1. pristine Cu(111), ordered monolayer of the alkyne C20H38 (R-C≡CH → RCC* + ½ H2, R = octadecyl), molecular coverage 5.21 nm⁻², 2 per periodic cell: optB88-vdW on rev-vdW-DF2 geometries (remark: not checked against measurements) reaction energy per molecule relative to the uncoated surface and gas-phase molecules (negative = favorable) -2.70 eV